* Ba7Al4Ge9 (Fmm2), neutral Ba vacancy (13-fold site), 40-atom cell, from the pure elements: optB88-vdW (remark: doubtful: it includes the strain energy of another functional's geometry) defect formation enthalpy ΔHf 2.56 eV
* Al3CuY3Ge2 (P31m), neutral yttrium monovacancy, pure-element reservoirs, 27-atom supercell: vdW-DF3-opt2 (remark: doubtful: it includes the strain energy of another functional's geometry) defect formation enthalpy ΔHf 3.10 eV
* Sn2InAu2Sb (R3m), neutral gold-on-tin antisite defect (next to 4 Au, 3 Sb and 3 Sn), pure-element reservoirs, 24-atom supercell: DFT (r2SCAN) (remark: doubtful) defect formation enthalpy ΔHf -0.17 eV
* La2Pd4BiSb3 (P-4m2), neutral Sb interstitial, 30-atom cell, from the pure elements: SevenNet-0 (machine-learned potential) (remark: doubtful) defect formation enthalpy ΔHf 1.11 eV
* Sc3P2Bi (P63/mmc), neutral scandium monovacancy (3-fold site), pure-element reservoirs, 36-atom supercell: DFT (r2SCAN) defect formation enthalpy ΔHf 3.67 eV
* SnIn3Cu8 (P3m1), neutral indium monovacancy (next to 12 Cu, 1 In and 3 Sn), pure-element reservoirs, 36-atom supercell: PET-OMat-S (machine-learned potential) defect formation enthalpy ΔHf 0.24 eV
* Cr3Ca2O8 (C2/m), neutral calcium monovacancy, pure-element reservoirs, 26-atom supercell: DFT (r2SCAN) defect formation enthalpy ΔHf 7.87 eV
* GaCrInF6 (C2), neutral fluorine monovacancy (site 3 of 3), pure-element reservoirs, 27-atom supercell: hybrid DFT (HSE06) defect formation enthalpy ΔHf 4.88 eV
* Zn2InAl3O8 (R-3m), neutral Zn-on-Al antisite, 28-atom cell, from the pure elements: r2SCAN+D4 defect formation enthalpy ΔHf 6.07 eV
* AlGa3N2P2 (P1), neutral gallium-on-phosphorus antisite defect (site 2 of 4), pure-element reservoirs, 32-atom supercell: DFT (r2SCAN) defect formation enthalpy ΔHf 3.04 eV
* Sn2Pb4S3Te3 (P3m1), neutral tin monovacancy (next to 6 Te), pure-element reservoirs, 48-atom supercell: DFT (PBEsol) (remark: doubtful) defect formation enthalpy ΔHf 1.08 eV
* Ni9LaMg2 (R-3m), neutral nickel monovacancy (site 2 of 3), pure-element reservoirs, 36-atom supercell: DFT (r2SCAN) defect formation enthalpy ΔHf 0.43 eV
* GaAlSe3, neutral Ga vacancy in a sheet, 30-atom cell, from the pure elements: DFT (PBEsol) (remark: doubtful) defect formation enthalpy ΔHf 2.35 eV
* Ge15Si (Cm), neutral Si vacancy, 64-atom cell, Ge-rich: DFT (r2SCAN) (remark: doubtful: the k-mesh, or the interpolation on it, may be too coarse) defect formation enthalpy ΔHf 3.00 eV
* Au4Mg5Ge (P4/mmm), neutral magnesium monovacancy (site 3 of 3), pure-element reservoirs, 40-atom supercell: BEEF-vdW (remark: doubtful: it includes the strain energy of another functional's geometry) defect formation enthalpy ΔHf 0.80 eV
* PdPtTe3Se, neutral tellurium monovacancy (site 1 of 3) in a sheet, pure-element reservoirs, 24-atom supercell: vdW-DF-C09 defect formation enthalpy ΔHf 1.67 eV